First-principles data

compound	theory	remark	result
single Xe atom on freestanding graphene with one O-substituted nanopore (six-carbon ring removed, all 6 rim C atoms replaced)	HSE06-D3(BJ) on r²SCAN+rVV10 geometries	r2SCAN+rVV10 missed its lab check on the few such cases measured; partly strain, at r2SCAN+rVV10's lattice constant	potential energy at the permeation saddle point relative to infinite gas–sheet separation 1.35 eV; activation energy for permeation from the physisorbed state 1.55 eV
one H2O molecule on free-standing monolayer h-BN with a divacancy	HSE06-D3(BJ) on r²SCAN+rVV10 geometries	r2SCAN+rVV10 missed its lab check on the few such cases measured; bonds of the sheet break open; one such state, which may not be the lowest	energy relative to the free gas (dissociated and chemisorbed) -9.77 eV
lone H2O molecule on substrate-free graphene with a C6 ring vacancy whose 6 perimeter carbon sites are occupied by nitrogen	RPBE-D3(0) on r²SCAN+rVV10 geometries	r2SCAN+rVV10 missed its lab check on the few such cases measured; may not be converged; one such state, which may not be the lowest	energy relative to the free gas (dissociated and chemisorbed) 0.337 eV
single argon atom on a perfect, unsupported monolayer of hexagonal BN	HSE06-D3(BJ) on r²SCAN+rVV10 geometries	r2SCAN+rVV10 missed its lab check on the few such cases measured; bonds of the sheet break open; partly strain, at r2SCAN+rVV10's lattice constant	potential energy at the permeation saddle point relative to infinite gas–sheet separation 13.92 eV; activation energy for permeation from the physisorbed state 14.01 eV